compound	space group	case	method	¹³C hyperfine tensor eigenvalue with the smallest absolute value [MHz]	intermediate-magnitude principal value of the ¹³C hyperfine tensor [MHz]	largest-magnitude principal component of the carbon-13 HFC tensor [MHz]	core-polarization contribution to the ¹³C isotropic hyperfine coupling constant [MHz]
3C-silicon carbide	F$\bar{4}$3m	N$_\text{C}$–B$_\text{C}$ pair, 3C polytype, charge +1, spin 1/2, about Cs symmetry, nucleus: C with 4 Si at 1.89 to 1.90 Å, 3.07 Å from the atom with the most spin, mean of 2 alike	HSE06	8.65	8.73	35.8	-9.96
C	Fd-3m	Ti on C's site, charge +1, spin 1/2, about C1 symmetry, nucleus: C with 4 C at 1.53 to 1.55 Å, 3.63 Å from the atom with the most spin	HSE06	3.57	3.88	11.2	-2.42